{"compound": "monoclinic yttrium sesquioxide", "space_group": "No. 12", "system": "+4.5% biaxial strain in the (010) plane, other dimensions held", "method": "PET-MAD-S 1.6+D3(BJ) (machine-learned potential)", "total energy per atom referenced to zero strain [meV atom⁻¹]": 52.98, "average in-plane stress (tensile positive) [GPa]": 12.68}
{"compound": "dimercury diiodide (HgI)", "space_group": "No. 139", "system": "-3% biaxial strain in the (001) plane, other dimensions held", "method": "r²SCAN+D3(BJ)", "total energy per atom referenced to zero strain [meV atom⁻¹]": 7.170, "average in-plane stress (tensile positive) [GPa]": -1.156}
{"compound": "NaTiSe4", "space_group": "P21/c", "system": "+2% biaxial strain in the (010) plane", "method": "r²SCAN", "total energy per atom referenced to zero strain [meV atom⁻¹]": 3.348, "average in-plane stress (tensile positive) [GPa]": 1.066}
{"compound": "CrFe5Al2", "space_group": "No. 139", "system": "+1.2% uniaxial strain along [001]", "method": "DFT-LDA", "total energy per atom referenced to zero strain [meV atom⁻¹]": 0.738, "uniaxial stress (tension positive) [GPa]": 1.711}
{"compound": "Rb2Si2Se5", "space_group": "No. 15", "system": "-1.2% biaxial strain in the (001) plane", "method": "PET-OMat-S (machine-learned potential)", "total energy per atom referenced to zero strain [meV atom⁻¹]": 0.498, "average in-plane stress (tensile positive) [GPa]": -0.195}
{"compound": "Li2MnCl4", "space_group": "I-42m", "system": "+0.8% biaxial strain in the (001) plane", "method": "MACE-MPA-0 (machine-learned potential)", "total energy per atom referenced to zero strain [meV atom⁻¹]": 0.129, "average in-plane stress (tensile positive) [GPa]": 0.099}
{"compound": "Ir8Ge", "space_group": "I4/mmm", "system": "+3% biaxial strain in the (110) plane", "method": "GFN1-xTB (tight binding)", "total energy per atom referenced to zero strain [meV atom⁻¹]": 14.27, "average in-plane stress (tensile positive) [GPa]": 5.116}
{"compound": "germanium carbide (GeC)", "space_group": "No. 194", "system": "-3.6% uniaxial strain along [0001], other dimensions held", "method": "GFN1-xTB (tight binding)", "remark": "doubtful: it relaxed to a cell whose proportions differ from the given one's by over 8%", "total energy per atom referenced to zero strain [meV atom⁻¹]": 0.907, "uniaxial stress (tension positive) [GPa]": -0.450}
{"compound": "InGaMgO4", "space_group": "R3m", "system": "+0.8% biaxial strain in the (0001) plane", "method": "r²SCAN", "total energy per atom referenced to zero strain [meV atom⁻¹]": 1.265, "average in-plane stress (tensile positive) [GPa]": 2.321}
{"compound": "Ga3Al2N4P", "space_group": "R3m", "system": "+1.2% uniaxial strain along [0001]", "method": "PET-OMAD-S (machine-learned potential)", "total energy per atom referenced to zero strain [meV atom⁻¹]": 1.620, "uniaxial stress (tension positive) [GPa]": 3.424}
{"compound": "Cd6S2Se3Te", "space_group": "No. 8", "system": "-1.6% biaxial strain in the (001) plane", "method": "Stillinger-Weber (force field)", "total energy per atom referenced to zero strain [meV atom⁻¹]": 4.692, "average in-plane stress (tensile positive) [GPa]": -1.729}
{"compound": "MnNi5Fe2", "space_group": "No. 139", "system": "-3% biaxial strain in the (001) plane", "method": "GGA-PBEsol", "remark": "doubtful", "total energy per atom referenced to zero strain [meV atom⁻¹]": 17.92}
{"compound": "ordered GaTa0.25Nb0.75O4", "space_group": "No. 5", "system": "-3.6% uniaxial strain along [001], other dimensions held", "method": "GGA-PBEsol", "total energy per atom referenced to zero strain [meV atom⁻¹]": 14.89, "uniaxial stress (tension positive) [GPa]": -12.22}
{"compound": "H-type lanthanum pyrosilicate", "system": "-0.8% uniaxial strain along [010]", "method": "MACE-MPA-0 (machine-learned potential)", "total energy per atom referenced to zero strain [meV atom⁻¹]": 0.399, "uniaxial stress (tension positive) [GPa]": -1.179}
{"compound": "AuRhGeS4", "space_group": "No. 74", "system": "-2.25% biaxial strain in the (100) plane", "method": "r²SCAN", "remark": "doubtful: two programs disagree under PBEsol", "total energy per atom referenced to zero strain [meV atom⁻¹]": 11.07}
{"compound": "velikite (Cu2HgSnS4)", "system": "-3% biaxial strain in the (001) plane", "method": "PBEsol+D3(BJ)", "total energy per atom referenced to zero strain [meV atom⁻¹]": 8.080, "average in-plane stress (tensile positive) [GPa]": -2.142}
{"compound": "ordered Hg0.75Zn0.25S0.5Se0.5", "space_group": "No. 156", "system": "+1% uniaxial strain along [1-100], other dimensions held", "method": "Stillinger-Weber (force field)", "total energy per atom referenced to zero strain [meV atom⁻¹]": 0.772, "uniaxial stress (tension positive) [GPa]": 0.971}
{"compound": "ordered Cd0.2Zn0.8S0.4Se0.6", "space_group": "No. 44", "system": "-3% biaxial strain in the (100) plane, other dimensions held", "method": "HSE", "remark": "doubtful: two programs disagree under PBEsol", "total energy per atom referenced to zero strain [meV atom⁻¹]": 20.62}
{"compound": "Sn3PtS7Te", "space_group": "No. 160", "system": "+2% uniaxial strain along [0001]", "method": "MACE-MPA-0 (machine-learned potential)", "total energy per atom referenced to zero strain [meV atom⁻¹]": 2.444, "uniaxial stress (tension positive) [GPa]": 1.583}
{"compound": "lanthanum zirconium oxide (La2Zr2O7)", "space_group": "No. 12", "system": "-3% biaxial strain in the (001) plane", "method": "r²SCAN", "total energy per atom referenced to zero strain [meV atom⁻¹]": 16.83, "average in-plane stress (tensile positive) [GPa]": -4.837}
{"compound": "Si2CN4", "space_group": "Aea2", "system": "-1.5% biaxial strain in the (010) plane", "method": "PET-OMat-S (machine-learned potential)", "total energy per atom referenced to zero strain [meV atom⁻¹]": 3.699, "average in-plane stress (tensile positive) [GPa]": -2.897}
{"compound": "BeZnHg3Te5", "space_group": "No. 6", "system": "-3% biaxial strain in the (001) plane", "method": "GGA-PBEsol", "total energy per atom referenced to zero strain [meV atom⁻¹]": 13.83, "average in-plane stress (tensile positive) [GPa]": -2.402}
{"compound": "Rb2KAg3Sb2", "space_group": "R-3m", "system": "+2% biaxial strain in the (10-10) plane, other dimensions held", "method": "GGA-PBEsol", "total energy per atom referenced to zero strain [meV atom⁻¹]": 3.530, "average in-plane stress (tensile positive) [GPa]": 0.868}
{"compound": "BaS", "space_group": "P63/mmc", "system": "+4.5% shear strain between [0001] and [11-20]", "method": "OFR2", "total energy per atom referenced to zero strain [meV atom⁻¹]": 5.286, "stress in shear [GPa]": 1.197}